DFT results

At the GGA-PBEsol level, an Au atom occupying an Ir lattice site (site 1 of 4) in Ti$_{2}$Ir$_{9}$Co intermetallic (P4/mmm) (1 in 36) (remark: not the ground state) shows a unit-cell parameter a of 3.812 Å, a c lattice constant of 11.46 Å, an average distance from the dopant site to its 12 nearest neighbors of 2.718 Å and a volume change per atom of 0.387 %.
At the optB88-vdW level, Ta$_{3}$Nb$_{4}$N$_{7}$ (tantalum niobium nitride) (I4/mmm) shows an electronic DOS in a window of about ±0.4 eV centered on the Fermi energy of 0.438 states/eV per atom.
At the DD-r2SCANH level, a neutral native O interstitial in FrLiWO$_{4}$ (francium lithium tungsten oxide) (I$\bar{4}$) (28-atom cell) shows a calculated electronic gap between occupied and empty levels of 5.677 eV, a total spin moment per cell of 2 μB and a maximum spin magnetic moment on a single atom of 1.560 μB.
At the MACE-MPA-0 (machine-learned potential) level, B$_{24}$C$_{5}$As (Cm) (middle pair) (remark: doubtful: the cells may differ in a second way, such as a distortion that only some of them made, so their differences needn't come from the stated change) shows a binding energy E$_{b}$ of the defect pair (negative for attraction) of 2.055 eV.